DFT results

At the AM05 level, ordered MgS₀.₁₂₅Se₀.₈₇₅ (#156) shows an electron effective mass of 0.20 electron masses. According to LDA, Bi₃SbO₂S₄ (#8) (at 1.5 GPa) has an electron effective mass of 0.26 electron masses. At the mBJ level, orthorhombic magnesium silicon nitride (+0.8% uniaxial strain along [001]) shows an electron effective mass of 0.39 electron masses. At the optB88-vdW+U level, ordered ZnSe₀.₁₂₅Te₀.₈₇₅ (#25) shows an electron effective mass of 0.09 electron masses. According to HSE06+D3, C₃₈H₂₂ (#14) has an electron effective mass of 3.10 electron masses. According to GGA-PBEsol, Li₂Pb₂Se₃ (#12) has an electron effective mass of 0.20 electron masses. According to GGA-PBEsol, Pb₃Cd₂S₅ (#139) (-0.75% biaxial strain in the (100) plane) (remark: doubtful) has an electron effective mass of 0.24 electron masses. According to r²SCAN, Ca₃BeN₂O (#123) has an electron effective mass of 0.38 electron masses. At the HSE level, baddeleyite-type titanium dioxide (#14) (+3% uniaxial strain along [010]) shows an electron effective mass of 1.53 electron masses. Experiment gives unstrained TiO2 (anatase, I41/amd) an electron mass of 1 m_e (approximate). At the r²SCAN level, rhombohedral perovskite potassium niobate (+0.75% shear strain between [11-20] and [1-100]) shows an electron effective mass of 0.77 electron masses. At the GGA-PBEsol level, Cu₂SiSe₃ (#9) (+1.5% biaxial strain in the (100) plane) (remark: doubtful: the gap is so narrow that the bands may be inverted) shows an electron effective mass of 0.05 electron masses. According to MN15-L, Cs₂Na₂HfTe₄ (#21) (remark: doubtful) has an electron effective mass of 1.31 electron masses. According to LMBJ, ordered Mg₀.₇₅Hg₀.₂₅S₀.₂₅Se₀.₇₅ (#6) has an electron effective mass of 0.26 electron masses. According to r²SCAN+D3(BJ), C₅H₁₀CdN₄O₄S₂ (#19) (at 6 GPa) (remark: doubtful: two programs disagree under rVV10) has an electron effective mass of 3.18 electron masses. At the HSE06+D3 level, carbon diselenide (#60) (remark: doubtful) shows an electron effective mass of 1.24 electron masses. According to GGA-PBEsol, NaCdI₃ (#148) (+1% biaxial strain in the (0001) plane) has an electron effective mass of 0.25 electron masses. At the LAK level, tungsten(VI) oxide (#113) (remark: doubtful) shows an electron effective mass of 0.39 electron masses. In the lab, WO3 (P21/c) shows an electron mass of 0.9 m_e (298 K, approximate value). According to MS0, strontium metatantalate (#162) (-1.2% biaxial strain in the (10-10) plane) (remark: doubtful) has an electron effective mass of 1.66 electron masses. At the HSE level, hafnium silicate (#65) (-2.4% biaxial strain in the (010) plane) shows an electron effective mass of 0.59 electron masses. At the r²SCAN+rVV10 level, Ba₃AsClBr₂ (#123) shows an electron effective mass of 0.41 electron masses. According to OFR2, Ag₂HfSSe₂ (#12) (remark: doubtful) has an electron effective mass of 0.49 electron masses. At the rev-vdW-DF2 level, Bi3SbS2Te4 (R3m) shows an electron effective mass of 0.13 electron masses. At the GGA-PBEsol level, SrLa₂PbO₆ (#148) shows an electron effective mass of 0.59 electron masses. At the r²SCAN level, ZnAg₂SnS₄ (#23) shows an electron effective mass of 0.42 electron masses. At the r²SCAN+D3(BJ) level, LuScH₂Br₄ (#174) shows an electron effective mass of 1.98 electron masses. According to r²SCAN+D3(BJ), ordered Sn₁.₅SiGe₀.₅N₄ (#8) has an electron effective mass of 0.26 electron masses. According to LAK, post-aragonite calcium carbonate (remark: doubtful) has an electron effective mass of 1.96 electron masses. At the HSE06+D3 level, YbOCl (R-3m) (-3% uniaxial strain along [11-20], other dimensions held) shows an electron effective mass of 1.14 electron masses. At the HSE06+D3 level, H₆SeSBr₂ (#160) (-0.5% biaxial strain in the (0001) plane) shows an electron effective mass of 0.36 electron masses. According to GGA-PBEsol, SnCdO₂ (#11) has an electron effective mass of 0.41 electron masses. At the HSE06+D3(BJ) level, C₅H₈NO₃PS (#14) (at 1.5 GPa) (remark: doubtful) shows an electron effective mass of 6.46 electron masses. At the r²SCAN level, Mg2HgZn2S5 (I-4m2) shows an electron effective mass of 0.24 electron masses.